{"compound": "SrCuAgSiSSe₃", "space_group": "P1", "method": "r2SCAN", "density [g/cc]": 4.970, "average nearest-neighbour interatomic distance [Å]": 2.395, "unit-cell edge length a [Å]": 6.207, "lattice constant b [Å]": 6.270, "c [Å]": 6.277, "average Si-site bond length (4 nearest neighbors) [Å]": 2.247}
{"compound": "MgCdZn₂Te₄", "space_group": "I4̄", "method": "r2SCAN", "E_f [eV atom⁻¹]": -0.7}
{"compound": "YFe₂SiP", "space_group": "I4mm", "method": "PBEsol", "elastic stiffness constant C33 [GPa]": 254.7, "elastic stiffness constant C44 [GPa]": 122.0, "ν_H": 0.223, "v_L (polycrystal) [km/s]": 7.171, "isotropic aggregate V_S [km/s]": 4.282, "θ_D from elastic constants [K]": 587.1}
{"compound": "PbBr3", "space_group": "C2/m", "system": "+1.12% shear strain between [100] and [010]", "method": "rev-vdW-DF2", "lowest optical phonon frequency at Γ (imaginary shown as negative) [cm-1]": 25.20}
{"compound": "LiCaP", "space_group": "P4/nmm", "method": "r2SCAN", "E_f [eV atom⁻¹]": -1.2}
{"compound": "FrRbLuInI₆", "space_group": "F4̄3m", "method": "LDA (VWN)", "remark": "doubtful: it includes the strain energy of another functional's geometry", "energy relative to the composition-weighted average of Fr₂LuInI₆ and Rb₂LuInI₆ in their Fm3̄m forms [meV/atom]": 0.009}
{"compound": "Ge₂As₂Te₅", "space_group": "P3̄m1", "system": "-0.75% uniaxial strain along [11-20]", "method": "CAM-B3LYP", "calculated energy gap [eV]": 2.4}
{"compound": "BaSr₂Zn₃O₆", "space_group": "C2", "method": "r2SCAN", "E_f [eV atom⁻¹]": -2.3}
{"compound": "MgZnGa", "space_group": "F4̄3m", "method": "HSE06", "remark": "without LO-TO splitting", "highest phonon wavenumber at q = 0 (without LO–TO splitting) [cm-1]": 230}
{"compound": "tetragonal BaO₂", "space_group": "I4/mmm", "method": "r2SCAN", "remark": "doubtful: two programs disagree under PBEsol", "c [Å]": 6.858, "average nearest-neighbour interatomic distance [Å]": 1.883, "experiment": "c = 6.841 Å (CaC2 type)"}
{"compound": "Ru2CuAl3", "space_group": "Cmmm", "method": "SevenNet-l3i5 (machine-learned potential)", "mean atomic volume [Å³/atom]": 13}
{"compound": "Y₂VAsO₈", "space_group": "I4̄m2", "method": "PBEsol", "elastic stiffness constant C33 [GPa]": 320.3, "elastic stiffness constant C44 [GPa]": 53.69, "ν_H": 0.326, "v_L (polycrystal) [km/s]": 6.755, "isotropic aggregate V_S [km/s]": 3.433, "θ_D from elastic constants [K]": 486.1}